Calculations on an O atom (bonded to 2 In and 1 Zn at 1.95 to 2.08 Å) in am-InGaZnO₄ (defect-free, quenched sample 7) with LAK on r2SCAN geometries (remark: such values missed their lab check; a learned potential made the glass) yield a ¹⁷O quadrupole coupling C_Q (eQV_zz/h) of 4.35 MHz.